Simulation summary

formula	space group	case	theory	remark	result
AgNCO	No. 11	Hg_Ag center, 1 of 8 replaced	HLE17	-	total spin moment per cell 0.999 μ_B; largest local magnetic moment (spin contribution) 0.411 μ_B
ordered In₀.₄Ga₀.₄Al₀.₂N	No. 8	Gaᵢ (q = 0) center, 30-atom cell, μi = μi(pure element)	DFT-HSE06	doubtful: it includes the strain energy of another functional's geometry	ΔEf 6.99 eV
KClF₂	No. 166	Se_Cl center, 1 of 8 replaced	DFT-PBEsol	-	total spin moment per cell 1 μ_B; largest local magnetic moment (spin contribution) 0.345 μ_B
HfTa4C3N	Cm	-	SG4	-	formation enthalpy -0.84 eV per atom
L10 CoNi (110)	-	film 5.1 angstroms in thickness	DFT (LDA)	-	magnetic moment per atom 1.22 μ_B/atom
WIr₅Al₄	No. 123	-	r2SCAN+D3(BJ)-ATM	-	average volume per atom 13.6 Å³ per atom
ordered Ga₀.₆Al₀.₄P₀.₄As₀.₆	No. 8	Zn_Al center (site 2 of 2), 1 of 6 replaced	PET-OMat-S+D3(BJ) (machine-learned potential)	-	energy of substitution 0.88 eV
In3Al2P4Sb	R3m	(11-20) surface, 8.3 Å film	DFT-r2SCAN	-	surface energy 0.68 J m-2
NaInSi₂O₆ pyroxene (001)	-	film 5.1 angstroms in thickness	HISS	-	E_vac − E_CBM 3.77 eV
RbLi2BiCl6	R-3	-	HISS	-	CBM effective mass 0.99 m₀
Y₃Ir₂AgIn₃	No. 189	-	DFT-PBEsol	without LO-TO splitting	highest phonon wavenumber at q = 0 (without LO–TO splitting) 180 cm^-1
BaMg₂Bi₂ (101)	No. 139	film 4.4 angstroms in thickness	DFT-PBEsol	-	surface energy 0.50 J m-2
CaY₄Rh₅ (101)	No. 123	film 10.0 angstroms in thickness	DFT-PBEsol	-	near-Fermi-level density of states (DOS, window half-width ≈ 0.2 eV) 0.575 states/eV per atom
Y₂ScAu₂ (101)	No. 127	film 11.8 angstroms in thickness	DFT-r2SCAN	-	surface energy 1.24 J m-2
LiAgCu₄Ga₂S₈	No. 38	-	DFT-PBEsol	-	calculated band-gap energy 0.00 eV
ScNi₂Ge₂	No. 139	-	DFT-r2SCAN	-	average volume per atom 14.9 Å³ per atom